First-principles data

crystal  space group  system  functional  remark  result
β-Si3N4(0001) with 6.0 NH2 and 6.0 NH per nm²  -  W atom (in C10H24N3W; bonded to 3 N, and to N of the surface) of the adsorbed product of the step N-H* + W(NtBu)2(NMe2)2 → N-W(NtBu)2(NMe2)* + HNMe2, coverage 0.67 per nm²  r2SCAN ΔSCF on r2SCAN+rVV10 geometries  its lab check passed, but had no case like this; its calibration, in a metal, may not carry over; the product may have lower forms; less sure for a transition metal in a compound  core-level W 4f7/2 binding energy (from the vacuum level of the adsorbate-free surface, calibrated to one measured line) 37.33 eV
wurtzite gallium nitride  P6_3mc  N on the Ga site (N_Ga), Q = +3, S = 1/2, point group ~Cs  DFT-HSE06  -  net spin on all the Ga atoms -0.01 electrons; net spin on all the N atoms 1.01 electrons
amorphous indium zinc oxide with an atomic In:Zn ratio of 1:3  -  O atom (bonded to 1 In and 2 Zn at 1.87 to 2.01 Å), sample 1, generated by quenching, no defect introduced  r2SCAN with semicore states  such values missed their lab check; a learned potential made the glass  quadrupole coupling C_Q of ¹⁷O 5.15 MHz
Br-adsorbed Ru(0001) (θ = 7.9 Br/nm², initially adsorbate-free surface)  -  reaction 1/2 Br2(g) → Br(surface), surface unit cell of 0.76 nm²  RPBE//r2SCAN+rVV10  r2SCAN+rVV10 missed its lab check  mean reaction energy (from zero up to this coverage) -1.38 eV; mean reaction energy (from 5.3 per nm² up to this coverage) -0.26 eV
IGZO  P2/m  Ga-site Al (Al_Ga), chemically ordered cations, lowest-energy relaxed structure in each charge state  DD-r2SCAN  not checked against measurements  relaxation volume (charge 0) -3.3 Å³; slope of the formation energy with tensile biaxial strain in the (001) plane (charge 0) 24 meV/%; slope of the formation energy with tensile strain under uniaxial stress along [100] (charge 0) 6 meV/%
a-HfO2 with a surface OH coverage of 6.7 per nm²  -  reaction O-[C6H11]* + Hf(NMe2)4 → O-Hf(NMe2)3* + [C6H11]NMe2 (Hf(NMe2)4 = tetrakis(dimethylamido)hafnium) at a full inhibitor layer of 3-hexyne (bound by hexyne + H* → C6H11*; 2.5 per nm²), 1.19 nm² surface unit cell  ωB97M-V//r2SCAN+rVV10  not checked against measurements; one patch of a glass that a learned potential made  reaction energy (from the separated reactants to the adsorbed products) -1.08 eV
(101) surface of α-cristobalite SiO2 with a single-silanol density of 4.9 nm⁻²  -  C atom (in C4H10Al; bonded to 2 H, C and Al; C-C 1.54 Å, C-Al 1.97 Å) of the adsorbed product of the step O-H* + AlEt3 → O-AlEt2* + C2H6, adsorbed at an areal density of 0.61/nm²  r2SCAN+rVV10  the product may have lower forms  bond length C-H 1.10 Å; height above the adsorbate-free surface's top heavy atom 1.7 Å
CO2 adsorbed on Si-terminated Mo3Si(110)  -  -  optB88-vdW//rev-vdW-DF2  the same calculation in rev-vdW-DF2 missed its lab check  adsorption energy (negative if bound) -0.45 eV; formation energy (against H2O(g), CH4(g) and H2(g)) 1.42 eV
substitutional Ag atom in the top layer of Pd(100)  -  -  r2SCAN+rVV10 on rescaled rev-vdW-DF2 geometries  the same calculation in rev-vdW-DF2 missed its lab check on pure metals  substitution energy (Ag taken from solid Ag, Pd returned to solid Pd) -0.42 eV; segregation energy (from the like site 3.9 Å deep, negative if this site is favored) -0.37 eV
the reaction CHNH* → HCN* + H* on Si-terminated tetragonal MoSi2(112)  -  -  optB88-vdW//rev-vdW-DF2  not checked against measurements; the surface itself rearranges  reaction energy (each species adsorbed separately) -0.49 eV
wurtzite cadmium selenide  -  Cd-site P (P_Cd)  r2SCAN+rVV10 with HSE06 band edges  a charge may not be stable; such peaks were too low in GaN  emission peak if radiative (electron capture at charge +2) 0.90 eV
reaction 39 NiSi(s) + Ni(iPr-dad)2(g) → 20 Ni2Si(s) + Si3N4(s) + 16 SiC(s) + 16 H2(g)  -  iPr-dad: 1,4-diisopropyl-1,4-diazabutadiene  rev-vdW-DF2  this method missed its lab check, putting depositions too far uphill  electronic reaction energy -6.85 eV; reaction free energy with each gas at 1 bar (200 °C) -18.07 eV; reaction free energy with each gas at 1 bar (300 °C) -19.72 eV; reaction free energy with each gas at 1 bar (400 °C) -21.34 eV
gaseous SiCl3(OiPr)  -  name: trichloro(isopropoxy)silane  ωB97X-D3(BJ)  -  Hirshfeld charge on the Si atom 0.40 e; least positive Hirshfeld charge on one Cl atom -0.11 e; most positive Hirshfeld charge on one Cl atom -0.09 e; Hirshfeld charge on the isopropoxo ligand -0.09 e
the reaction CH3CCHC(CH3)O* → CH3CCHCCH3* + O* on Al/Ni-terminated NiAl(110)  -  -  optB88-vdW//rev-vdW-DF2  the same calculation in rev-vdW-DF2 missed its lab check  activation barrier from the adsorbed reactant 0.37 eV
amorphous Ni2Al3  -  melt-quenched  r2SCAN on PBEsol geometries  a learned potential made the glass  density of states at the Fermi level 0.31 states/(eV atom); energy above the P-3m1 crystal 0.215 eV/atom
parallel-oriented MoSe2 bilayer during a lateral shift of its top layer from AbA BcB to AbA CaC stacking  -  8 GPa pressure applied perpendicular to the layers, first letter is the lowest site, anion sites in capitals  r2SCAN+rVV10  this method missed its lab check  width of a shear domain wall (Frenkel-Kontorova model) 2.02 nm
gaseous AcOMe  -  name: methyl acetate  ωB97M-V//ωB97X-D3(BJ)  -  change in the cation's energy on relaxing from the neutral's geometry -0.34 eV
Re solute at the Σ9(221)[1-10] STGB in bcc Mo  -  most stable solute configuration, Γ = 1/0.89 atoms/nm²  DFT-r2SCAN  -  shortest Re-Mo distance from the solute 2.43 Å; Bader charge of the Re solute -0.89 e; Voronoi volume of the Re solute 14.7 Å³
Sc-doped SrTiO3 perovskite with 1 Sc on Ti sites and 1 interstitial hydrogen per 4 f.u.  -  most stable configuration found, fully relaxed, P1 symmetry, pseudocubic a ≤ b ≤ c  DFT-PBEsol  the same calculation in r2SCAN+rVV10 missed its lab check; the cell is polar, so this may be a frozen ferroelectric's response; omits the quantum motion that keeps real SrTiO3 non-polar  soft-mode frequency along a 106 cm-1; soft-mode frequency along b 57 cm-1; soft-mode frequency along c 182 cm-1; soft-mode share of the ionic permittivity along a 0.13; soft-mode share of the ionic permittivity along b 0.95; soft-mode share of the ionic permittivity along c 0.21
reaction of adsorbed MoO2(NH)Br to form adsorbed MoO2(HBr)N at the molybdenum/nitrogen-terminated (001) face of beta-phase Mo2N  -  -  r2SCAN+rVV10//rev-vdW-DF2  the same calculation in rev-vdW-DF2 missed its lab check; the program warned about an electronic state; a reactant or product has no intact minimum  activation barrier from the adsorbed reactant 2.59 eV
gaseous GeH(NH2)3  -  name: triaminogermane  binary-encounter-Bethe (BEB) theory on Hartree-Fock orbitals with an ωB97M-V threshold  not checked against measurements  total electron-impact ionization cross section at 10 eV 0.0935 Å²; total electron-impact ionization cross section at 12 eV 0.501 Å²; total electron-impact ionization cross section at 15 eV 1.59 Å²; total electron-impact ionization cross section at 20 eV 3.87 Å²; total electron-impact ionization cross section at 30 eV 7.40 Å²; total electron-impact ionization cross section at 50 eV 10.4 Å²
the second transition state in the aqueous cleavage of the Si-O bond of Si(OH)3-OSn(OH)3 (a cluster model of a silicate of Sn) by F⁻  -  3 further explicit waters, etchant at 1 mol/L, associative path; at this point: 2 H transfers  B3LYP-D4/C-PCM  -  Si-O distance (bond to the leaving group) 1.733 Å; magnitude of the imaginary frequency 1193 cm-1
reconstructed fluorinated monoclinic ZrO2(-111) surface bearing F, after adsorption of 3.0 HF/nm²  -  reaction HF(g) → HF(surface, split or whole), surface unit cell of 1.33 nm²  r2SCAN+rVV10  not checked against measurements; a rebuilt layer, which a real surface needn't reach  mean reaction energy (from zero up to this coverage) -0.97 eV; mean reaction energy (from 1.5 per nm² up to this coverage) -0.83 eV
Br⁺ + F⁻ ion-pair channel in gas-phase electron–BrF collisions  -  -  CCSD(T)//ωB97X-D3(BJ)  not checked against measurements  thermochemical threshold energy at 0 K 10.82 eV